Calculated properties

Crystal; System; Theory; Remark; ΔE_mix vs. isostructural 2D In2Ga2S3Se and 2D In2Al2S3Se [meV per atom]
ordered In0.5Al0.25Ga0.25S0.75Se0.25; sheet; GGA-PBEsol; -; 0.890
ordered In0.5Al0.375Ga0.125S0.75Se0.25; sheet; TPSS; doubtful: it includes the strain energy of another functional's geometry; 5.495
ordered In0.5Al0.125Ga0.375S0.75Se0.25; sheet; PBEsol+D3; doubtful: it includes the strain energy of another functional's geometry; -2.348